Formula; System; Theory; Remark; Result
Ga at the Si site near the Si₃N₄-on-Al₀.₂₅Ga₀.₇₅N polar-face interfaces; 2.8 Å into the amorphous Si3N4 from interface 2, the N face, (000-1), of Al0.25Ga0.75N against Si3N4, at a site bonded to 4 N; HSE06; "one site in one model; a metastable level; not converged with the cell's size; this method missed its lab check"; "0/-1 trap level above the Al₀.₂₅Ga₀.₇₅N valence band edge 1.49 eV; E_c − E(0/-1), Al₀.₂₅Ga₀.₇₅N 2.23 eV; defect level (0/-1) above E_V of a-Si₃N₄ 0.89 eV; E_CBM(a-Si₃N₄) − ε(0/-1) 3.56 eV"
O vacancy near the interface of a SiO₂ layer on the polar faces of Al₀.₂₅Ga₀.₇₅N; 1.4 Å into a-SiO₂ from interface 1, where SiO₂ meets the metal-polar (0001) face of Al₀.₂₅Ga₀.₇₅N, neighbours: 1 Ga, 2 Si; r2SCAN; "one site in one model; includes a wider rearrangement of the stack; not converged with the cell's size; the same calculation in HSE06 missed its lab check"; "+2/0 trap level above the Al₀.₂₅Ga₀.₇₅N valence band edge 2.18 eV; 0/-2 trap level above the Al₀.₂₅Ga₀.₇₅N valence band edge 2.71 eV"
nitrogen on the oxygen site near the Al₂O₃/Al₀.₂₅Ga₀.₇₅N(0001) interface; depth 1.7 Å in a-Al₂O₃ from interface 2 with the N face (000-1) of Al₀.₂₅Ga₀.₇₅N, site with 3 Al neighbours; r2SCAN; "one site in one model; the glass itself may hold the carrier; includes a wider rearrangement of the stack; not converged with the cell's size; the same calculation in HSE06 missed its lab check"; +2/0 trap level above the Al₀.₂₅Ga₀.₇₅N valence band edge 0.11 eV